Task: estimate the PBEsol result for tetragonal CuPt2Y (100) [I4/mmm] (10.2-Å-thick slab) (remark: doubtful).
Answer: density of states within about 0.2 eV of the Fermi energy 0.484 states/eV per atom

Q: What does BEEF-vdW give for neutral Va_P in cubic AlCr6P [Pm-3] (32-atom cell, μi = μi(pure element))?
A: The defect formation energy is 4.31 eV.

Q: What does r²SCAN give for Fe_Nb in monoclinic Nb2O8TaV [P2/m] (1 out of 4)?
A: The density of states within about 0.4 eV of the Fermi energy is 0.210 states/eV per atom, the DOS spin polarization near EF is 33.63 %, the total spin moment per cell is 9.053 μB and the largest local magnetic moment (spin contribution) is 3.523 μB.

Q: What does HSE06 give for monoclinic Ag3Br6Cl2I [C2/m]?
A: The formation energy per atom is -0.26 eV/atom.

Q: What does revTPSS give for S_Cl in orthorhombic ClNa [Immm] (1-in-16 doping, with +0.75% equibiaxial strain parallel to (110)) (remark: doubtful: it includes the strain energy of another functional's geometry)?
A: The substitution energy is 3.39 eV.

Task: estimate the r²SCAN result for Ga_Cd (site 1 of 3) in monoclinic ordered Cd0.75Hg0.25Se [Pm] (1 out of 12).
Answer: calculated max. energy gap near EF 0.537 eV and calculated energy separation between the highest filled and lowest empty states 0.000 eV

Task: estimate the HSE06 result for monoclinic AlIn2N8Sc5 [P2/m].
Answer: calculated max. energy gap near EF 2.333 eV and calculated energy separation between the highest filled and lowest empty states 2.333 eV

Task: estimate the r²SCAN result for Bi_Sb in rhombohedral LaSbTeY [R3m] (1 out of 7).
Answer: lattice constant a 4.497 angstrom, unit-cell parameter c 22.12 angstrom, average distance from the impurity site to the 6 nearest atoms 3.185 angstrom and change in average atomic volume 0.363 %

Task: estimate the MACE-MPA-0 (machine-learned potential) result for rhombohedral Au2In2Ni3 [R-3m].
Answer: formation energy per atom -0.06 eV/atom

Task: estimate the r²SCAN result for orthorhombic H2INa3 (010) [Immm] (9.4-Å-thick slab).
Answer: conduction band minimum below the vacuum level 0.83 eV

Task: estimate the PBEsol result for rhombohedral MoPd4 [R-3m].
Answer: density of states within about 0.2 eV of the Fermi energy 1.185 states/eV per atom

Task: estimate the PBEsol result for tetragonal Co2Sc3Zn [P4/mmm].
Answer: lowest optical phonon frequency at Γ (imaginary shown as negative) 92.99 1/cm